First-principles data

HSE12s run on tetragonal La4PTe3 (I4/mmm) finished: average DOS within approximately ±0.2 eV of the Fermi level = 0.410 states/eV per atom
BEEF-vdW run on orthorhombic TaTiNb5Pd (Immm) finished: average DOS within approximately ±0.2 eV of the Fermi level = 1.367 states/eV per atom
MS1 run on Pb2SnHgS4 (P2/m) finished: average DOS within approximately ±0.2 eV of the Fermi level = 0.098 states/eV per atom
HSE run on trigonal ScHf3C2Te2 (P3m1) finished: average DOS within approximately ±0.2 eV of the Fermi level = 0.250 states/eV per atom
AM05 run on rhombohedral Hf2Zr2C3O (R-3m) finished: average DOS within approximately ±0.2 eV of the Fermi level = 0.309 states/eV per atom
r²SCAN run on CuGe2 (C2/m) finished: average DOS within approximately ±0.2 eV of the Fermi level = 0.357 states/eV per atom
BEEF-vdW run on TiCu5 (F-43m), +1.5% uniaxial strain along [110], other dimensions held finished: average DOS within approximately ±0.2 eV of the Fermi level = 0.716 states/eV per atom, total energy per atom referenced to zero strain = 1.703 meV/atom, longitudinal stress in uniaxial tension (+) or compression (−) = 2.951 GPa
WC run on rhombohedral Pd3SeS5 (R3), at the lattice parameters of Pt3SeS5 finished: average DOS within approximately ±0.2 eV of the Fermi level = 0.289 states/eV per atom
GGA-PBEsol run on Ni2SnSb (P-6m2), +0.75% biaxial strain in the (11-20) plane finished: average DOS within approximately ±0.2 eV of the Fermi level = 0.497 states/eV per atom, average electron speed at the Fermi level = 6.481 10⁵ m/s, total energy per atom referenced to zero strain = 1.104 meV/atom, mean in-plane stress (negative in compression) = 1.357 GPa
GGA-PBEsol run on rhombohedral LiMgPt3Si (R3m) finished: average DOS within approximately ±0.2 eV of the Fermi level = 0.314 states/eV per atom
DFT-LDA run on trigonal Rh2Ga2Sn (P-3m1) finished: average DOS within approximately ±0.2 eV of the Fermi level = 0.525 states/eV per atom
GGA-PBEsol run on orthorhombic Mn5Ni (Amm2), +1% [010] uniaxial strain finished: average DOS within approximately ±0.2 eV of the Fermi level = 1.294 states/eV per atom, total energy per atom referenced to zero strain = 1.029 meV/atom, longitudinal stress in uniaxial tension (+) or compression (−) = 3.213 GPa
GGA-PBEsol run on tetragonal TiCo4Al3 (P4/mmm), -2.4% (110) biaxial strain finished: average DOS within approximately ±0.2 eV of the Fermi level = 0.629 states/eV per atom, total energy per atom referenced to zero strain = 17.32 meV/atom, mean in-plane stress (negative in compression) = -9.984 GPa
r²SCAN run on MnFe4Pt4Ni (P4mm) finished: average DOS within approximately ±0.2 eV of the Fermi level = 0.576 states/eV per atom, spin polarization near the Fermi level = -49.12 %, largest atomic spin magnetic moment = 3.744 μB
mBEEF run on Pb2HgSnTeSe3 (Pm) finished: average DOS within approximately ±0.2 eV of the Fermi level = 0.104 states/eV per atom
r²SCAN run on trigonal Nb2Ti3V4 (P-3m1), +2% (0001) biaxial strain finished: average DOS within approximately ±0.2 eV of the Fermi level = 1.090 states/eV per atom, total energy per atom referenced to zero strain = 6.656 meV/atom, mean in-plane stress (negative in compression) = 3.546 GPa